Crystal & Theory & Result \\
\hline
single Al atom adsorbed on Ta(110) & r²SCAN+rVV10 & distance to the nearest Ta atom (at the easiest hop's saddle) 2.63 Å; height above the clean surface's outermost atom (at the easiest hop's saddle) 2.07 Å; Bader charge (at the easiest hop's saddle) 0.10 e; magnitude of its Hirshfeld spin moment (at the easiest hop's saddle) 0.00 μB \\
a single S adatom on bare θ-TaN(0001), ending in Ta & rev-vdW-DF2 & distance to the nearest Ta atom (at its lowest site) 2.47 Å; height above the clean surface's outermost atom (at its lowest site) 1.77 Å; Bader charge (at its lowest site) -0.96 e; magnitude of its Hirshfeld spin moment (at its lowest site) 0.00 μB \\